## WO$_3$ (space group P2$_1$/c, monoclinic), As$_\text{W}$, in the growth that favours it most
r2SCAN with HSE06 band edges results
energy of formation for net charge +2 with the electron chemical potential at the VBM: 0.11 eV
energy of formation for net charge 0 with the electron chemical potential at the VBM: 2.68 eV
energy of formation for net charge -1 with the electron chemical potential at the VBM: 3.83 eV

## TiZrPb$_2$O$_6$ (space group P4mm, tetragonal), Pb$_\text{Zr}$, in the growth that favours it most
r2SCAN with HSE06 band edges results
energy of formation for net charge 0 with the electron chemical potential at the VBM: 0.80 eV

## double perovskite YBa$_2$SbO$_6$, Mg$_\text{Y}$, in the growth that favours it most
r2SCAN with HSE06 band edges results
energy of formation for net charge +2 with the electron chemical potential at the VBM: -0.43 eV

## MgSO$_4$ (space group Pnma, orthorhombic), vanadium replacing Mg, in the growth that favours it most
r2SCAN with HSE06 band edges results
energy of formation for net charge +3 with the electron chemical potential at the VBM: -4.10 eV
energy of formation for net charge +2 with the electron chemical potential at the VBM: -3.94 eV
energy of formation for net charge +1 with the electron chemical potential at the VBM: -2.54 eV
energy of formation for net charge 0 with the electron chemical potential at the VBM: 0.91 eV
energy of formation for net charge -1 with the electron chemical potential at the VBM: 8.48 eV

## ZrSr$_6$O$_8$ (space group Fm-3m, cubic), vanadium replacing Zr, in the growth that favours it most
r2SCAN with HSE06 band edges results
energy of formation for net charge +1 with the electron chemical potential at the VBM: -1.69 eV
energy of formation for net charge 0 with the electron chemical potential at the VBM: 1.22 eV
energy of formation for net charge -1 with the electron chemical potential at the VBM: 4.99 eV
energy of formation for net charge -2 with the electron chemical potential at the VBM: 9.80 eV

## Ba3Ir(CN)3 (space group P63/m), N vacancy, in the growth that favours it most
r2SCAN with HSE06 band edges results
energy of formation for net charge +1 with the electron chemical potential at the VBM: 0.75 eV

## Bi$_2$OS$_2$ (space group P4/nmm, tetragonal), F$_\text{S}$, site 2c at 0.25 0.25 0.81, in the growth that favours it most
r2SCAN+rVV10 with HSE06 band edges results
remark: further charges may be stable
energy of formation for net charge +1 with the electron chemical potential at the VBM: -0.56 eV
energy of formation for net charge 0 with the electron chemical potential at the VBM: 0.72 eV

## InSiO$_3$ (space group P-31m, trigonal), Cl$_\text{O}$, in the growth that favours it most
r2SCAN with HSE06 band edges results
energy of formation for net charge +1 with the electron chemical potential at the VBM: -0.81 eV

## CaTe$_2$O$_5$ (space group P2$_1$/c, monoclinic), C$_\text{O}$, site 4e at 0.48 0.61 0.09, in the growth that favours it most
r2SCAN with HSE06 band edges results
remark: further charges may be stable
energy of formation for net charge +3 with the electron chemical potential at the VBM: -1.27 eV
energy of formation for net charge +2 with the electron chemical potential at the VBM: 0.18 eV

## Ta$_2$CdBa$_3$O$_9$ (space group P-3m1, trigonal), La$_\text{Ba}$, site 2d at 1/3 2/3 0.34, in the growth that favours it most
r2SCAN with HSE06 band edges results
remark: further charges may be stable
energy of formation for net charge +1 with the electron chemical potential at the VBM: -2.38 eV

## In$_8$Ba$_8$O$_{19}$ (space group Cm, monoclinic), C$_\text{O}$, site 4b at 0.28 0.39 0.22, in the growth that favours it most
r2SCAN with HSE06 band edges results
energy of formation for net charge +4 with the electron chemical potential at the VBM: -0.39 eV
energy of formation for net charge +3 with the electron chemical potential at the VBM: 0.07 eV

## CsCdP3O9 (space group Pnma), O vacancy, site 4c at 0.36 0.25 0.57, in the growth that favours it most
r2SCAN with HSE06 band edges results
remark: further charges may be stable
energy of formation for net charge +2 with the electron chemical potential at the VBM: -3.11 eV

## CsSiP$_2$O$_7$F (space group P2$_1$, monoclinic), S$_\text{F}$, in the growth that favours it most
r2SCAN with HSE06 band edges results
remark: further charges may be stable
energy of formation for net charge +1 with the electron chemical potential at the VBM: 0.22 eV

## Sn$_2$BaO$_3$ (space group C2/c, monoclinic), F$_\text{O}$, site 4e at 0 0.63 0.25, in the growth that favours it most
r2SCAN with HSE06 band edges results
energy of formation for net charge +1 with the electron chemical potential at the VBM: 0.05 eV

## TiMg$_4$N$_4$ (space group P-1, triclinic), Ti$_\text{i}$, in the growth that favours it most
r2SCAN with HSE06 band edges results
remark: further charges may be stable
energy of formation for net charge +4 with the electron chemical potential at the VBM: -3.05 eV
energy of formation for net charge +3 with the electron chemical potential at the VBM: -1.86 eV
energy of formation for net charge +2 with the electron chemical potential at the VBM: 0.02 eV

## Ba2GaGeN (space group P21/m), La on Ba's site, site 2e at 0.2 0.25 0.96, in the growth that favours it most
r2SCAN+rVV10 with HSE06 band edges results
remark: further charges may be stable
energy of formation for net charge +1 with the electron chemical potential at the VBM: -0.10 eV
energy of formation for net charge 0 with the electron chemical potential at the VBM: 0.27 eV